DFT-HSE06 predicts that interstitial O in amorphous InGaZnO4 of low density (4.75 g/cm³) (at a site where it rests at charge 0 as a peroxide ion, with O bonded to Zn at 2.01 Å, In at 2.25 Å, and O bonded to Ga at 1.90 Å, In at 2.27 Å) (remark: a learned potential made the glass; not checked against measurements, and a related check on crystals missed; the RPA puts such levels lower in energy; one site in one model) has a transition level below conduction band (0/-2) of 0.99 eV.

DFT-r2SCAN predicts that O interstitial in amorphous In-Ga-Zn-O (In:Ga:Zn = 1:1:2) (at a site where it rests at charge 0 as a peroxide ion, with O bonded to Zn at 1.98 Å, In at 2.30 Å, In at 2.33 Å, and O bonded to Zn at 2.05 Å, Zn at 2.30 Å) (remark: a learned potential made the glass; not checked against measurements, and a related check on crystals missed; the RPA puts such levels lower in energy; one site in one model) has a transition level below conduction band (0/-2) of 1.14 eV.